Task: estimate the r2SCAN result for orthorhombic tantalum niobium phosphide TaNb2P3 (#43).
Answer: V/N 15.9 Å³/atom